Calculated properties

low-cristobalite SiO<sub>2</sub>(101) carrying 4.9 single (Q³) SiOH groups per 100 Å², reaction O-B(NMe2)2* + H2O → O-B(NMe2)(OH)* + HNMe2 (co-reactant's ligand exchange; following O-H* + B(NMe2)3 → O-B(NMe2)2* + HNMe2; the grafted B is bonded to one O of the surface), 1.63 nm² cell | r2SCAN+rVV10 | energy of the slab's highest occupied state with respect to vacuum prior to reaction -5.60 eV | lowest unoccupied orbital energy of the unreacted slab on the vacuum scale -0.97 eV | change in outward dipole moment per cell from the initial surface to the transition state 0.60 e Å
Si<sub>0.5</sub>Ge<sub>0.5</sub>(100) with Si–OH and Ge–H on every dimer, alternating between the two sides of the row, etch step (*GeH)(*Si)2Si(OH) + HF(g) + H2O(g) → (*GeH)(*Si)2SiF + H2O(g) + H2O(g) (HF replacing OH, with H2O as the proton's relay), at the Si that starts bonded to O at 1.66, Si at 2.35, Si at 2.36 and Ge at 2.47 Å, whose 1.66 Å bond breaks, 1.22 nm² cell | r2SCAN+rVV10 (remark: its k-points omit Γ, so the gap may be too wide; one random arrangement of the alloy) | energy of the highest occupied state of the initial slab, referenced to vacuum -4.73 eV | slab conduction band minimum (CBM) including surface states, relative to vacuum, before reaction -3.24 eV | slab HOMO energy vs. vacuum after reaction, with any gas-phase product removed -4.99 eV | E<sub>LUMO</sub> − E<sub>vac</sub> of the slab (after the step, any gaseous product desorbed) -3.50 eV
H-saturated Si(100)-2×1 (two H per dimer, one on each Si), reaction Si-H* + Al(acac)3 → Si-Al(acac)2* + Hacac (ligand exchange on a hydrogen-ended surface), 1.18 nm² cell | r2SCAN+rVV10 (remark: its k-points omit Γ, so the gap may be too wide) | energy of the slab's highest occupied state with respect to vacuum prior to reaction -5.26 eV | lowest unoccupied orbital energy of the unreacted slab on the vacuum scale -3.56 eV | energy of the slab's highest occupied state with respect to vacuum after reaction and desorption of any gaseous byproduct -3.98 eV | E<sub>LUMO</sub> of the reacted slab vs. vacuum (any gas-phase product removed) -2.29 eV
amorphous Si3N4 with 4.3 F and 4.3 NH per nm², etch step (*N)3SiF + H(g) → (*N)2SiHF + *N• (H• breaking the Si-N back bond, from the Si side), at a site with one Si that starts bonded to F at 1.58, N at 1.73, N at 1.77 and N at 1.80 Å, whose 1.80 Å bond breaks, 1.16 nm² cell | r2SCAN+rVV10 (remark: one patch of a glass that a learned potential made; one site of one small amorphous model; the surface is metastable, as it has a lower form) | energy of the highest occupied state of the initial slab, referenced to vacuum -6.24 eV | slab conduction band minimum (CBM) including surface states, relative to vacuum, before reaction -2.20 eV | change in outward dipole moment per cell from the initial surface to the transition state -0.03 e Å | Hirshfeld charge at the saddle point on the N atom taking part in the reaction -0.28 e